We ran HSE06 on substitutional iron on the indium site (Fe<sub>In</sub>) in InP (energetically preferred configuration in each charge state) and found that its isotropic principal value of the elastic dipole (positive if it expands the crystal) (charge -1, Fermi level at the valence band top) is -4.5 eV.

When the lanthanum–oxygen complex (La<sub>Ca</sub>–O<sub>F</sub>) in CaF<sub>2</sub> (Fm-3m, no. 225) (energetically preferred configuration in each charge state) is calculated with r2SCAN (remark: not checked against measurements), the isotropic principal value of the elastic dipole (positive if it expands the crystal) (charge 0) is 6.1 eV.